Y2ZrZn6 (P6/mmm) by r2SCAN => states at the Fermi level per eV per atom of its element (Y 4d) 0.90, states at the Fermi level per eV per atom of its element (Zr 4d) 1.33, states at the Fermi level per eV per atom of its element (Zn 3d) 0.014
hafnium titanium oxide HfTi2O (Cmmm, orthorhombic) by r2SCAN => states at Fermi level with spin-orbit coupling 0.48 per eV per atom, cohesive energy with spin-orbit coupling 6.09 eV/atom